{"compound": "Fe₅Co₂Ni", "space_group": "Cmm2, No. 35", "system": "+2% [100] uniaxial strain, lateral dimensions fixed", "method": "r2SCAN meta-GGA", "magnetic moment [μ_B/atom]": 2.23}
{"compound": "PdS₂O₅", "space_group": "C2/c, No. 15", "system": "under biaxial strain of +2.4% in the (010) plane", "method": "GW (G0W0@PBEsol)", "theoretical minimum direct band gap [eV]": 2.602}